Simulation summary

[r²SCAN] KNaAg2Zn2Si2O8 (10-1) (P1) (remark: may be polar): specific surface energy = 0.78 J m-2
[r2SCAN+rVV10] Cd2GeI4Cl2 (P-3m1): bulk modulus K = 20 GPa
[r²SCAN] K4Mn15Se21 (C2/m): calculated electronic band gap = 0.00 eV
[r²SCAN] Na10TaGaP6 (Pc): modulus of elasticity in shear = 20 GPa, Young's modulus E = 50 GPa
[HSE] NaCuHgHfO4 (Pbcm): net magnetic moment μ = 0.00 μ_B/atom
[r²SCAN] CsNaCa4SiAs2 (P2/m): V/N = 34.3 A^3/atom
[r²SCAN] Tl2TiO3 (Pnma): ε∞ (r2SCAN) = 5.12
[r²SCAN] Li6MgTe4 (P4_2/nmc): separation ΔE between the top valence band and the next lower band at the hole band edge = 0.00 eV